DFT results

formula	system	method	remark	result
amorphous indium gallium oxide with an atomic In:Ga ratio of 1:2	O atom (bonded to 2 In and 1 Ga; 2.03 Å from the defect) at an O vacancy (charge 0; the missing O was bonded to 4 In; nearest metals In at 1.9 Å, In at 2.1 Å, In at 2.2 Å, Ga at 3.3 Å and In at 3.6 Å)	HSE06 on r2SCAN geometries	such values missed their lab check; a learned potential made the glass	¹⁷O quadrupole coupling constant (C_Q) 5.41 MHz
gas-phase reaction SiH2(NHtBu)2 + NH3 → SiH2(NH2)(NHtBu) + tBuNH2	-	r2SCAN-D4//PBE0-D3(BJ)	not checked against measurements	ΔrH(298 K) 1.7 kJ/mol
RhCl2(ads) → RhCl(ads) + Cl(ads) on the Rh(211) surface	-	harmonic transition-state theory on optB88-vdW//rev-vdW-DF2	the same calculation in rev-vdW-DF2 missed its lab check on barriers	log10 of the rate constant of the forward reaction in s⁻¹ at 200 °C 10.9; log10 of the rate constant of the forward reaction in s⁻¹ at 300 °C 11.2; log10 of the rate constant of the forward reaction in s⁻¹ at 400 °C 11.4; log10 of the reverse rate coefficient in s⁻¹ per surface site at 300 °C, for unit coverages of the reacting species 8.2
hcp Ru(0001) with one surface Ru vacancy per cell	101 Å² surface supercell	r2SCAN meta-GGA	not checked against measurements	k∥-conserving fraction of electron reflection 0.56; proportion of electrons scattered into another band on reflection 0.38
amorphous InGaZnO4 of low density (4.75 g/cm³)	-	r2SCAN meta-GGA	a learned potential made the glass	4-fold coordinated In fraction 12 %; 5-fold coordinated In fraction 71 %; 6-fold coordinated In fraction 17 %
clean GaAs(111)B-2×2	reaction In(CH3)3(g) → In(CH3)2* + CH3* (dissociative adsorption) at two atoms of one trimer (bare As and bare As), 1.66 nm² cell	r2SCAN+rVV10	this method missed its lab check on barriers; other bonds change too	reverse activation energy 0.62 eV
Re (0001) surface, no adsorbates	etch step HBr(g) → Br (on 3 Re) + H (on 3 Re) (HBr breaking its H-Br bond), 1.05 nm² surface cell	r2SCAN+rVV10	not checked against measurements	reaction energy from the separated reactants to the product -2.93 eV
single Mn adatom on suspended graphene with one C vacancy, biaxially stretched by 2%	-	RPBE on r2SCAN+rVV10 geometries	the same calculation in r2SCAN+rVV10 missed its lab check	maximum binding energy over all sites, relative to the free atom (positive = bound) 6.09 eV; relative energy of the permeation transition state (reference: isolated atom) -3.82 eV
β-ZrF4(-111)	reaction Zr* + 4 F* + 4 HCl(g) → Zr vacancy + ZrCl4(g) + 4 HF(g) at a top Zr atom (originally bonded to 6 F), 1.80 nm² cell	r2SCAN+rVV10	this method missed its lab check on which materials etch	overall energy of reaction per atom etched 3.53 eV
hydrolytic Si–O bond cleavage in the zirconium silicate cluster Si(OH)3-OZr(OH)3 with aqueous H3O⁺ as the acid	extra explicit waters: 3, etchant: 1 M, mechanism: associative	PBE0-D3(BJ)/SMD//B3LYP-D4	this method missed its lab check; the metal has fewer neighbors than in many solids, so may react far more easily than its film; the metal may hold too few waters; forms with a further bridge, which can be much lower, were left out	overall free-energy barrier ΔG‡ (25 °C, largest climb from the reactants or any earlier minimum) 77.6 kJ/mol; per-bond log10 TST rate (rate in s⁻¹) for 1 M etchant at T = 25 °C -0.8
single gas-phase pair of neutral K and Hf atoms	most stable electronic state found, plus sign indicates excess positive charge on the Hf side	scalar-relativistic r2SCAN	-	μ(R = 2.2 Å) -5.26 D; μ(R = 2.4 Å) -5.92 D; μ(R = 2.6 Å) -6.29 D; μ(R = 2.8 Å) -6.59 D; μ(R = 3 Å) -6.93 D
hexagonal GeO2	interstitial Mo (Mo_i)	r2SCAN meta-GGA	the spin is unsure; a lower state may be missing	Mo site-projected magnetic moment inside the PAW augmentation sphere, defect charge +1 0.83 Bohr magnetons; Mo site-projected magnetic moment inside the PAW augmentation sphere, defect charge 0 1.70 Bohr magnetons; Mo site-projected magnetic moment inside the PAW augmentation sphere, defect charge -1 0.89 Bohr magnetons; Mo site-projected magnetic moment inside the PAW augmentation sphere, defect charge -2 1.56 Bohr magnetons